Calculated properties

Task: estimate the r2SCAN result for an O atom (bonded to 3 In and 1 Zn; 3.98 Å from the defect) at interstitial H (charge -1; as a hydroxyl; nearest metals Zn at 2.6 Å, In at 2.6 Å, In at 2.9 Å, In at 2.9 Å and In at 3.0 Å) in amorphous In-Ga-Zn-O (In:Ga:Zn = 2:1:2) (remark: not checked against measurements; a learned potential made the glass; it may ionize in a larger cell; metals trap two of the electrons, and in HSE06 such forms are almost never as stable as charge +1; without the cell's charged background, about 0.2 eV higher per unit of positive charge; with the core hole its sign may differ).
Answer: initial-state O 1s core-level shift (CLS) from the mean O binding energy in the defect-free film 0.13 eV and ΔEB(O 1s, initial state) with respect to the same site in the defect-free cell 0.02 eV

Q: What does r2SCAN give for an O atom (bonded to 4 Zn; 2.82 Å from the defect) at an O vacancy holding one H (charge -1; as H on metal; the missing O was bonded to 1 In and 3 Zn; nearest metals Zn at 1.9 Å, Zn at 2.0 Å, Zn at 2.1 Å, In at 2.2 Å and Zn at 3.1 Å) in amorphous In-Zn oxide (In:Zn = 1:3) (remark: such values missed their lab check; a learned potential made the glass; it may ionize in a larger cell; metals trap two of the electrons, and in HSE06 such forms are almost never as stable as charge +1)?
A: The nuclear quadrupole coupling constant C_Q of ¹⁷O is 2.09 MHz and the EFG asymmetry parameter η is 0.61.

Task: estimate the harmonic transition-state theory on r2SCAN+rVV10//rev-vdW-DF2 result for NH3* + O* ⟶ NH2* + OH* on the mixed Sc-Si termination of ScSi(010) with axes c < a < b (remark: the same calculation in rev-vdW-DF2 missed its lab check on barriers; a lower minimum lies just before the saddle).
Answer: log10 k_fwd (s⁻¹ per site, unit coverages) at 200 °C 9.1, log10 k_fwd (s⁻¹ per site, unit coverages) at 300 °C 9.5 and log10 k_fwd (s⁻¹ per site, unit coverages) at 400 °C 9.8

Task: estimate the r2SCAN+rVV10 result for wurtzite Al0.67Sc0.33N co-doped with Zn (8.33% of cation sites) and Ti (8.33% of cation sites) (0 GPa, one Al24Sc16Ti4Zn4N48 quasirandom supercell, lowest of the unconstrained ferroelectric switching paths found, 48 formula units).
Answer: cell volume per cation at the saddle point 22.46 Å^3, c/a (TS) 1.272 and calculated band-gap energy (at the transition state) 1.00 eV

Q: What does HSE06 on r2SCAN geometries give for a Ga atom (bonded to 4 O; 3.18 Å from the defect) at an O vacancy holding one H (charge -1; as H on metal; the missing O was bonded to 1 In, 1 Ga and 1 Zn; nearest metals Ga at 1.7 Å, In at 2.2 Å, Zn at 2.4 Å, Zn at 3.1 Å and Zn at 3.2 Å) in amorphous In-Ga-Zn-O (In:Ga:Zn = 1:1:2) (remark: such values missed their lab check; a learned potential made the glass; it may ionize in a larger cell; metals trap two of the electrons, and in HSE06 such forms are almost never as stable as charge +1)?
A: The C_Q(⁷¹Ga) is -15.9 MHz.

Task: estimate the RPBE on rescaled r2SCAN geometries result for an added oxygen atom in amorphous Ru80P20 (in one cell, at the highest saddle of the easiest endless path, with nearby atoms Ru 1.98, Ru 1.98, Ru 1.98, Ru 2.02, Ru 2.41 Å away, without zero-point energy) (remark: not checked against measurements; for H in metallic glasses such barriers are mostly above the measured ones; a learned potential made the glass).
Answer: activation energy for permeation per atom relative to triplet O2 gas 1.07 eV and diffusion activation energy 1.41 eV

Q: What does r2SCAN on HSE06 geometries give for a defect pair of an Al substitutional on Zr and a N substitutional on O (AlZr–NO) in m-ZrO2 (charge +3, spin 1/2, on the O site with 3 Zr at a mean 2.09 Å, about C1 symmetry, nucleus: Zr with 6 O at 2.01 to 2.28 Å and 1 N at 2.86 Å, 2.86 Å from the atom with the most spin)?
A: The e²qQ/h (⁹¹Zr) is 57.0 MHz and the net unpaired spin inside the atomic Voronoi polyhedron is 0.017 electrons.

Task: estimate the r2SCAN result for C on As's site next to S on As's site in zinc-blende GaAs [F-43m] (charge 0, Cs symmetry, atom: the defect's S, with 4 Ga as neighbours).
Answer: Einstein frequency along the stiffest axis (all other atoms fixed) 245 cm^-1, ν̃_E (intermediate-stiffness axis, all other atoms fixed) 240 cm^-1 and lowest principal Einstein frequency of the atom with the rest of the lattice held fixed 198 cm^-1

Task: estimate the HSE06 result for a defect pair of a N substitutional on P and a S substitutional on P (NP–SP) in 3C-GaP (charge 0, spin 1/2, about Cs symmetry, nucleus: Ga with 1 N at 2.03 Å and 3 P at 2.37 to 2.40 Å, 3.33 Å from the atom with the most spin) (remark: this charge is never the stable one).
Answer: net unpaired spin inside the atomic Voronoi polyhedron 0.050 electrons, site-projected net spin of s character (PAW sphere) 0.020 electrons, p-projected spin magnetization within the atom's PAW sphere 0.020 electrons and atomic d spin population ρd (PAW sphere) 0.002 electrons

Q: What does r2SCAN with a full core hole give for an O atom (neighbours Zn at 1.97 Å (which has 4 O), In at 2.10 Å (6 O), In at 2.27 Å (5 O), In at 2.45 Å (6 O)) in a-InGaZnO4 obtained at a quenching rate of 3 K ps⁻¹ (non-defective cell, melt-quench realization 8, spectrum broadened by 1 eV, photon energies calibrated using the experimental ZnO peak) (remark: not checked against measurements; a learned potential made the glass)?
A: The O K-edge XAS peak cross-section (1st of 4 peaks) is 0.95 Mb, the O K-edge XAS peak cross-section (peak 2 of 4) is 0.85 Mb, the peak absorption cross section σ_peak at the oxygen K edge (3rd peak out of 4) is 0.41 Mb and the peak absorption cross section σ_peak at the oxygen K edge (4th peak out of 4) is 0.34 Mb.

Task: estimate the r2SCAN-D4/SMD//B3LYP-D4 result for the Si-N cleavage reaction in silicon nitride wet etching by aqueous H2F3⁻ (model cluster Si(NH2)(OH)2-NH2) (microsolvated by 3 extra waters, 1 mol/L etchant, associative route) (remark: this method missed its lab check).
Answer: ΔG of the reactant complex vs. separated reactants (25 °C) -26.7 kJ/mol, activation free energy ΔG‡ from the isolated reactants to TS1 at 25 °C (H transfer with formation of the Si-F bond) 6.7 kJ/mol, G(first intermediate, adduct) − G(separated reactants) at 25 °C -48.7 kJ/mol, free energy of intermediate 2 (an adduct) with respect to the isolated reactants at 25 °C -51.3 kJ/mol, G_rel of transition state 2 (H transfer and Si–N bond rupture, 25 °C, zero at the isolated reactants) -34.7 kJ/mol and relative Gibbs energy of the post-reaction complex (25 °C, separated reactants as zero) -82.4 kJ/mol

Q: What does r2SCAN on r2SCAN+rVV10 geometries give for a C atom (in C3H9Si; bonded to 3 H and Si) of reacted SiMe3Cl (split into C3H9Si (on Ta) and Cl (on Ta)) on Ta(110) (clean surface) (surface coverage 0.81 nm⁻²) (remark: other products may be lower)?
A: The net Bader charge of the carbon atom in the ground state is -0.74 e, the Bader atomic charge q(C) in the core-hole final state, hole charge counted is -1.40 e and the adsorbate's uptake of Bader electrons in response to core ionisation (overstates the charge transfer) is 0.58.